First-principles data

We ran B2GP-PLYP-D3(BJ)//ωB97X-D3(BJ) on gaseous Rh(CNMe)⁻ (singlet, anion of: (methyl isocyanide)rhodium) and found that its electronic energy of the triplet relative to the singlet is 1.09 eV.
When gaseous Rh(OMe)3 (name: trimethoxorhodium) is calculated with PBE0-D3(BJ)//ωB97X-D3(BJ), the electronic energy of the triplet relative to the singlet is 0.33 eV.
When gaseous Zr(NH2)2(NMe2)⁻ (singlet, anion of: diamido(dimethylamido)zirconium) is calculated with PBE0-D3(BJ)//ωB97X-D3(BJ), the electronic energy of the triplet relative to the singlet is 0.44 eV.
We ran r²SCAN-D4//ωB97X-D3(BJ) on gaseous Ru(CO)2(N2) (name: dicarbonyl(dinitrogen)ruthenium) and found that its electronic energy of the triplet relative to the singlet is 0.32 eV.
We ran B2GP-PLYP-D3(BJ)//ωB97X-D3(BJ) on gaseous ZrCl(NMe2)2⁻ (singlet, anion of: chlorobis(dimethylamido)zirconium) and found that its electronic energy of the triplet relative to the singlet is 0.44 eV.
We ran ωB97M-V//ωB97X-D3(BJ) on gaseous AuO⁻ (singlet, anion of: gold monoxide) and found that its electronic energy of the triplet relative to the singlet is 0.26 eV.
We ran ωB97M-V//ωB97X-D3(BJ) on gaseous TaCl3(NEtMe)⁻ (singlet, anion of: trichloro(ethylmethylamido)tantalum) (remark: a ground state's spin is unsure; spin-contaminated) and found that its electronic energy of the triplet relative to the singlet is 0.02 eV.
We ran ωB97M-V//ωB97X-D3(BJ) on gaseous AsO2⁺ (singlet, cation of: arsenic dioxide) and found that its electronic energy of the triplet relative to the singlet is 0.58 eV.
When gaseous Ti(OtBu)3⁻ (singlet, anion of: tris(tert-butoxo)titanium) is calculated with r²SCAN-D4//ωB97X-D3(BJ), the electronic energy of the triplet relative to the singlet is 0.27 eV.
When gaseous Ir(dmae) (name: (2-dimethylaminoethoxo)iridium) is calculated with PBE0-D3(BJ)//ωB97X-D3(BJ), the electronic energy of the triplet relative to the singlet is 0.25 eV.
We ran PBE0-D3(BJ)//ωB97X-D3(BJ) on gaseous TaCl2(OH) (name: dichloro(hydroxo)tantalum) (remark: a ground state's spin is unsure) and found that its electronic energy of the triplet relative to the singlet is 0.00 eV.
When gaseous Si(SiH3)2 (name: bis(silyl)silicon) is calculated with ωB97M-V//ωB97X-D3(BJ), the electronic energy of the triplet relative to the singlet is 0.57 eV.